Computed values

At the rev-vdW-DF2 level, CoSi(100), Co/Si-terminated: C2H2* → 2 CH* (remark: this method missed its lab check) shows an activation barrier from the adsorbed reactant of 1.34 eV and an energy of the transition state relative to the gas-phase reactant of -0.73 eV.
According to RPBE, the (102) twin interface in TiSi2 (C54 structure) (cell setting with a < b < c) (remark: not checked against measurements) has a grain boundary energy of 0.972 J/m².
According to r2SCAN+rVV10//rev-vdW-DF2, the reaction 6 Mo(s) + AlH3(N(CH3)3)(g) → 3 Mo2C(s) + AlN(s) + 6 H2(g) (remark: this method missed its lab check, putting depositions too far uphill) has an electronic reaction energy of -3.14 eV, a reaction free energy with each gas at 1 bar (200 °C) of -6.81 eV, a reaction free energy with each gas at 1 bar (300 °C) of -7.36 eV and a reaction free energy with each gas at 1 bar (400 °C) of -7.92 eV.
According to LAK on r2SCAN geometries, an O atom (bonded to 1 In, 1 Ga and 1 Zn at 1.85 to 2.19 Å) in amorphous oxide with a metal composition of In:Ga:Zn = 2:1:1 (undefected host, quenched structure no. 3) (remark: such values missed their lab check; a learned potential made the glass) has a quadrupole coupling C_Q of ¹⁷O of 3.22 MHz.
According to LC-ωPBE-D3(BJ)/SMD//B3LYP-D4 with no outer waters, [Bi(HO2)2(H2O)4]⁺(aq) + HO2⁻(aq) ⇌ [Bi(HO2)2(H2O2)(OH)](aq) + 3 H2O (ligand, in any protonation state: peroxide) (remark: the same calculation in ωB97M-V/SMD missed its lab check; the method's mean absolute error on like measurements is 8.8 log units) has a log10 of the binding constant at 25 °C of 19.3.
At the HSE06 on r2SCAN geometries level, cleavage through a sheet of interstitial H in the (111) plane of Si (Fd-3m) (1.95 H per nm² or 1 per 4 primitive cells of the plane, neutral cell, cut between atomic planes 2.36 Å apart) (remark: not checked against measurements; may depend on the slab's thickness; less certain, as the guest may lift the face's reconstruction) shows a change in the relaxed work of separation per H atom (its segregation energy from the crystal to the new surface, negative if it embrittles) of -2.60 eV, a relative change in the relaxed work of separation (from the pure crystal's) of -26.5 % and a relaxed work of separation (both faces together) of 2.25 J/m².
According to CCSD(T)//ωB97X-D3(BJ), gas-phase RhClBr2 fragmenting into RhClBr and atomic bromine (remark: not checked against measurements; a ground state's spin is unsure) has a bond dissociation energy at 0 K of 1.76 eV.
According to B3LYP-D4/C-PCM, the second transition state in the aqueous cleavage of the Si-Cl bond of Si(SiH3)3-Cl (a cluster model of silicon after a halogen's etch) by water (helped by H3PO4) (3 further explicit waters, etchant at 1 mol/L, associative path; at this point: Si-Cl breaks and H transfer) has a Si-Cl distance (bond to the leaving group) of 2.826 Å and a magnitude of the imaginary frequency of 560 cm-1.
At the LDA level, Hf0.5Zr0.5O2 (polar orthorhombic, No. 29) doped with Sc and Nb on 12.5% and 12.5% of the cation sites respectively (zero stress, single Hf12Zr12Sc4Nb4O64 SQS, lowest-energy unconstrained switching path found, 32 f.u. reversed) (remark: not checked against measurements) shows a switching barrier of 48.5 meV per formula unit.
According to PBE0-D3(BJ)//ωB97X-D3(BJ), gaseous Rh(HCOO)Cl2 has an energy of the singlet relative to the triplet of 29.6 kJ/mol.
According to binary-encounter-Bethe (BEB) theory on Hartree-Fock orbitals with an ωB97M-V threshold, gaseous Si(tBu)Cl3 (name: (tert-butyl)trichlorosilane) (remark: not checked against measurements) has a total electron-impact ionization cross section at 100 eV of 20.9 Å², a total electron-impact ionization cross section at 200 eV of 16.4 Å², a total electron-impact ionization cross section at 500 eV of 9.49 Å² and a total electron-impact ionization cross section at 1000 eV of 5.72 Å².
According to PBE0-D3(BJ)//ωB97X-D3(BJ), gaseous PtCl(CO) (name: carbonylchloroplatinum) (remark: not checked against measurements) has a vertical ionization energy of 10.21 eV, an adiabatic ionization energy of 9.88 eV, a vertical electron affinity of 3.29 eV, an adiabatic electron affinity of 3.48 eV and an anion vertical detachment energy of 3.61 eV.
At the r2SCAN ΔSCF level, an O atom (neighbours Ga at 1.89 Å (which has 5 O), Zn at 2.11 Å (4 O), In at 2.18 Å (6 O), In at 2.20 Å (6 O)) in am-InGaZnO4 (undefected host, quenched structure no. 4) (remark: not checked against measurements; a learned potential made the glass) shows a core-level O 1s binding-energy shift (relative to its element's mean in the defect-free film) of -0.39 eV.
At the scalar-relativistic r2SCAN level, the isolated neutral He–N diatomic system (lowest-lying state found, unrestricted orbitals) shows an expectation value of S² (2 Å apart) of 3.75, an expectation value of S² (2.2 Å apart) of 3.75, an expectation value of S² (2.4 Å apart) of 3.75 and an expectation value of S² (2.6 Å apart) of 3.75.
According to CCSD(T)//ωB97X-D3(BJ), the gas-phase electron-impact dissociative ionization SnH(SiH3) + e⁻ → SiH3⁺ + SnH + 2e⁻ (remark: not checked against measurements) has a thermochemical threshold energy at 0 K of 10.25 eV.
At the RPBE//r2SCAN+rVV10 level, the ligand transfer F* + Si(CH3)4 → CH3* + SiF(CH3)3, which hands CH3 to the added Hf atom (originally bonded to 6 F) on HfF4(100) slab with one more HfF4 unit (periodic surface cell, 1.52 nm² in area) (remark: r2SCAN+rVV10 missed its lab check on barriers) shows an activation barrier (from the adsorbed state) of 1.65 eV, a transition-state energy (relative to the separated reactants) of 1.94 eV, a reverse barrier (from the adsorbed products) of 1.26 eV and an overall barrier (largest rise from any state to a later one, desorption included) of 1.94 eV.
According to PBEsol, a 2-atom Al cluster on bare tetragonal W2N(001), of the β-Mo2N type (lowest flat-lying form) (remark: the surface is metastable, as it has a lower form) has a shortest Al-Al distance within the cluster of 2.89 Å, a shortest distance to a surface N atom of 1.95 Å, a net Bader charge on the cluster of 1.41 e, a net Hirshfeld spin moment on the cluster of 0.0 μB and an adhesion energy against the free cluster frozen in this shape (positive if bound) of 7.05 eV.
According to HSE06, HfO2 in the tetragonal P42/nmc phase with 3.12% lutetium and 3.12% niobium substitution on the cation sublattice (no applied stress, one SQS realization with cell contents Hf30LuNbO64) (remark: not checked against measurements) has a mean optical permittivity of 4.48.
According to harmonic transition-state theory on r2SCAN+rVV10//rev-vdW-DF2, the reaction RuCp2* → Ru(Cp)* + (Cp)* on Ru(0001) precovered with 3.8 NH per nm² (1.59 nm² cell) (remark: the same calculation in rev-vdW-DF2 missed its lab check on clean surfaces' barriers; the saddle is mainly another motion than the bond's breaking; may be too fast, as any rise to the separated fragments isn't counted) has a log10 of the forward rate constant in s⁻¹ (200 °C) of 0.0, a log10 of the forward rate constant in s⁻¹ (300 °C) of 2.2, a log10 of the forward rate constant in s⁻¹ (400 °C) of 3.8 and a log10 of the reaction probability per collision from the gas (300 °C, if the layer doesn't block it) of -6.7.
According to r2SCAN+rVV10, a 2-atom Pt cluster on bare NiSi(010), in the setting Pnma, whose b is the shortest axis (lowest-energy structure found, surface reactions included) (remark: may include a change of the surface itself; it reacts with the surface, and a lower structure may well be missing; the thin slab distorts; the surface is metastable, as it has a lower form) has a shortest Pt-Pt distance within the cluster of 2.95 Å, a shortest distance to a surface Si atom of 2.31 Å, a net Bader charge on the cluster of -2.21 e, a net Hirshfeld spin moment on the cluster of 0.0 μB and an adhesion energy against the free cluster frozen in this shape (positive if bound) of 12.39 eV.
At the RPBE//rev-vdW-DF2 level, adsorbed CHCHCC on Mo(321) (remark: the same calculation in rev-vdW-DF2 missed its lab check) shows a formation energy (against CH4(g) and H2(g)) of 4.32 eV.
According to r2SCAN+rVV10, the reaction Y-O + H2O → Y-OH + H-O of one molecule with one Y-O bond in Y2Si2O7 in non-crystalline form (reaction at one typical 2.37 Å bond, where the attacked Y has 7 O ligands and the departing O binds 1 Si and 2 Y at 87° and 129° to that bond) (remark: a learned potential made the glass; other bonds change too) has a zero-point correction to the energy of the molecule beside the bond before it reacts (relative to the free gas and the empty glass) of 0.13 eV.
At the r2SCAN+SOC level, B2 AlPd (geometry optimized at the r²SCAN level) shows a mean Fermi velocity of 11.3 ×10⁵ m/s.
According to HSE06-D3(BJ)//r2SCAN+rVV10, the reaction Cu* + 2 Cl* + 2 HBr(g) → Cu vacancy + CuBr2(g) + 2 HCl(g) at a top Cu atom (originally bonded to 4 Cl) on (001) surface of CuCl2 (periodic surface cell, 1.67 nm² in area) (remark: r2SCAN+rVV10 missed its lab check on which materials etch; a lower magnetic state may exist; its electronic state is in doubt) has an overall reaction energy per atom removed of 3.26 eV.
At the harmonic transition-state theory on rev-vdW-DF2 level, the reaction CoCp2* + H* → Co(Cp)* + CpH* on Al/Co-terminated CoAl(110) (remark: this method missed its lab check on barriers; the program warned about an electronic state; the path may rise further; a lower path, on which other bonds change too, may exist; only an estimate, as no saddle converged) shows a log10 of the forward rate constant in s⁻¹ (200 °C, per site at unit coverages) of -3.1, a log10 of the forward rate constant in s⁻¹ (300 °C, per site at unit coverages) of -0.3 and a log10 of the forward rate constant in s⁻¹ (400 °C, per site at unit coverages) of 1.7.
According to RPBE//rev-vdW-DF2, dissociation of adsorbed SiFI2 into adsorbed SiFI and an adsorbed I atom on Ni-terminated δ-Ni2Si(100) (axes b < a < c) (remark: not checked against measurements; an adsorbate has partly split) has a reaction energy (each species adsorbed separately) of -0.56 eV.
According to HSE06-D3//r2SCAN+rVV10, Hf(NMe2)4 adsorbed on fluorinated monoclinic HfO2(001), with 7.6 bridging F per nm² (non-dissociative adsorption, θ = 0.95 nm⁻²) (remark: not checked against measurements; one of several forms of this termination; the surface is metastable, as it has a lower form) has an adsorption energy (negative if bound) of -3.55 eV.
According to ωB97X-D3(BJ), gaseous Mo(cyclo[C(CH2CH2)CHCHCHCHCH])(PhEt) (PhEt: ethylbenzene) has a dipole moment of 0.43 D.
According to harmonic transition-state theory on RPBE//rev-vdW-DF2, the reaction Si(CH3)3(OC(CF3)(CHC(CF3)(O)))* → hfac* + Si(CH3)3* on Cu(111) (hfac: hexafluoroacetylacetonate) has a log10 of the backward rate constant in s⁻¹ (300 °C, per site at unit coverages) of -4.8 and a log10 of the reaction probability per collision from the gas (300 °C) of -35.7.
According to PBEsol, the band of the Si-N stretch of NH2 bonded to Si (mixed with the motion of the slab's own bonds; rock of NH2 bonded to Si; 2 modes per cell) at the reacting site before the step N-H* + HfCl4 → N-HfCl3* + HCl on α-cristobalite SiO2(101) with 4.9 NH2 per nm² (1.6 nm² cell) (remark: not checked against measurements; one of several forms of this termination) has an infrared intensity (per cell, field normal to the surface) of 44 km/mol.
At the scalar-relativistic MP2 level, an isolated pair of neutral Ga and Bi atoms (lowest electronic state found, relative to the separate atoms) (remark: not checked against measurements; lacks spin-orbit coupling, which matters here) shows an interaction energy (1.8 Å apart) of 4.557 eV, an interaction energy (2 Å apart) of 0.828 eV, an interaction energy (2.2 Å apart) of -0.532 eV and an interaction energy (2.4 Å apart) of -1.179 eV.
At the ωB97M-V//r2SCAN+rVV10 level, the reaction Sn* + 4 F* + 4 HCl(g) → Sn vacancy + SnCl4(g) + 4 HF(g) at a top Sn atom (originally bonded to 6 F) on SnF4(001) (1.65 nm² cell) (remark: r2SCAN+rVV10 missed its lab check on which materials etch) shows an overall reaction energy per atom removed of 2.72 eV.